r2SCAN meta-GGA run on ordered Ga1.5Al0.5O3 (space group No. 148), at 600 K finished: median free path ℓ of the phonons that carry heat = 33 nm, median phonon group velocity (heat-carrying modes) = 4.4 km/s, median heat-carrier lifetime = 6.3 ps
r2SCAN meta-GGA run on Na2Mg2P3O9N (space group No. 198), at 600 K finished: median free path ℓ of the phonons that carry heat = 11 nm, median phonon group velocity (heat-carrying modes) = 3.6 km/s, median heat-carrier lifetime = 2.7 ps